First-principles data

[r²SCAN] Ti3Pb on amorphous ZrO2 (remark: a learned potential made the glass; this method failed a lab check: effective work function on HfO₂): EWF = 3.757 eV